Calculated properties

| Crystal | System | Functional | Remark | Absolute value of C_Q(¹⁷O), averaged over 31 sites [MHz] | Minimum absolute nuclear quadrupole coupling constant C_Q of oxygen-17 among 31 sites [MHz] | Largest absolute ¹⁷O quadrupole coupling constant C_Q among 31 sites [MHz] | SD (1σ) of abs(C_Q) for ¹⁷O over 31 sites [MHz] | Unsigned ¹⁷O QCC (C_Q), avg. of the 3 O(2 Ga, 1 Zn) sites [MHz] | Unsigned ¹⁷O QCC (C_Q), avg. of the 4 O(2 In, 1 Ga) sites [MHz] |
|---|---|---|---|---|---|---|---|---|---|
| underdense amorphous InGaZnO₄ of density 4.75 g/cm³ | O atom (of those within 4 Å) whose 1s level changes most at an O vacancy (charge +2) | DFT (r2SCAN) | such values missed their lab check; a learned potential made the glass; some sites aren't minima in HSE06; some sites include a lasting rearrangement of the glass | 4.56 | 1.59 | 6.73 | 1.57 | 4.97 | 5.12 |